Computed values

compound, space group, system, theory, result
WMoO₆, "Amm2, orthorhombic", "+3% [010] uniaxial strain, lateral dimensions fixed", GGA-PBE, avg. NN distance rNN 1.798 Å; shortest Mo–X distance (X in the first shell) 1.738 Å; d_max from Mo to its first coordination shell 1.907 Å
TaNbC, "P3m1, trigonal", "biaxially strained by +1.5% in the (0001) plane, cell otherwise fixed", GGA-PBEsol, avg. NN distance rNN 2.196 Å; shortest Ta–X distance (X in the first shell) 2.193 Å; d_max from Ta to its first coordination shell 2.193 Å
RuVO₄, "Cmmm, orthorhombic", in the unit cell of RuNbO₄, GGA-PBE, avg. NN distance rNN 1.999 Å; average distance from the V site to its 6 nearest neighbors 1.990 Å
VNbS₄, -, "two-dimensional crystal, biaxially strained in plane by +1%", DFT-LDA, avg. NN distance rNN 2.358 Å; vertical height h between the lowest and highest atoms 3.063 Å; shortest V–X distance (X in the first shell) 2.338 Å; d_max from V to its first coordination shell 2.355 Å
Ge7Si3, R3m, "+1.6% biaxial strain in the (10-10) plane, other dimensions held", GGA-PBE, avg. NN distance rNN 2.454 Å; shortest Si–X distance (X in the first shell) 2.392 Å; d_max from Si to its first coordination shell 2.478 Å
Mo₃SSe₃Te₂, -, "two-dimensional crystal, biaxially strained in plane by +1%", GGA-PBEsol, avg. NN distance rNN 2.519 Å; vertical height h between the lowest and highest atoms 3.656 Å; shortest Te–X distance (X in the first shell) 2.693 Å; d_max from Te to its first coordination shell 2.714 Å
GeSb₂S₂Te₂, "R3m, rhombohedral", "biaxially strained by +3% in the (0001) plane, cell otherwise fixed", rev-vdW-DF2, avg. NN distance rNN 2.870 Å; shortest Te–X distance (X in the first shell) 2.991 Å; d_max from Te to its first coordination shell 3.384 Å
HfTa2C3, P-3m1, "-1.5% uniaxial strain along [1-100], other dimensions held", GGA-PBEsol, avg. NN distance rNN 2.215 Å; shortest Hf–X distance (X in the first shell) 2.258 Å; d_max from Hf to its first coordination shell 2.275 Å
MoSeTe, -, "two-dimensional crystal, in the unit cell of HfSeTe", GGA-PBEsol, avg. NN distance rNN 2.648 Å; vertical height h between the lowest and highest atoms 3.087 Å; average distance from the Mo site to its 6 nearest neighbors 2.685 Å
W₂Mo₂Se₅Te₃, "P3m1, trigonal", +3.6% shear deformation between [11-20] and [1-100], PBE+D3(BJ), avg. NN distance rNN 2.571 Å; shortest Se–X distance (X in the first shell) 2.522 Å; d_max from Se to its first coordination shell 2.565 Å
Sr₂ZrHfO₆, "I4/m, tetragonal", "biaxially strained by +3% in the (110) plane, cell otherwise fixed", GGA-PBEsol, avg. NN distance rNN 2.214 Å; shortest O–X distance (X in the first shell) 2.073 Å; d_max from O to its first coordination shell 2.145 Å
GaAlSbBi, "P3m1, trigonal", "biaxially strained by +1.5% in the (0001) plane, cell otherwise fixed", GGA-PBE, avg. NN distance rNN 2.748 Å; shortest Bi–X distance (X in the first shell) 2.782 Å; d_max from Bi to its first coordination shell 2.803 Å